Computed values

- TiO₂ (titanium dioxide) [Pnma, #62], V_O⁰ (3-fold site), 24-atom cell, O-rich: PBEsol (remark: doubtful: it includes the strain energy of another functional's geometry) formation energy 5.3 eV
- stannite copper zinc germanium sulfide [I4̄2m, #121], V_Zn⁰, 32-atom cell, from the pure elements: PBEsol formation energy 2.1 eV
- CaPbTe2 [P4/mmm], neutral H interstitial, 32-atom cell, from the pure elements: WC (remark: doubtful: it includes the strain energy of another functional's geometry) formation energy 1.2 eV
- SnSi₅Ge₆ [Pm, #6], V_Si⁰ (site 2 of 5), 24-atom cell, from the pure elements: PET-MAD-S 1.6 (machine-learned potential) formation energy 2.7 eV
- ordered AlSe₀.₅S₀.₅ [P6̄m2, #187], Seᵢ⁰, 32-atom cell, from the pure elements: LDA (remark: doubtful: it includes the strain energy of another functional's geometry) formation energy -0.4 eV
- tungsten molybdenum vanadium selenide (WMo₂VSe₈) [P6̄m2, #187], v_Mo⁰, 36-atom cell, from the pure elements: PBE+D3(BJ) formation energy 5.5 eV
- titanium niobium aluminum carbide (TiNb₃Al₂C₂) [P3m1, #156], V_Al⁰ (next to 6 Al and 6 Nb), 32-atom cell, from the pure elements: PET-MAD-S 1.6 (machine-learned potential) formation energy 3.1 eV
- ordered Hf₀.₇₅Zr₀.₂₅O₂ [P4̄2m, #111], V_Hf⁰ (site 1 of 2), 24-atom cell, from the pure elements: PBEsol formation energy 16.7 eV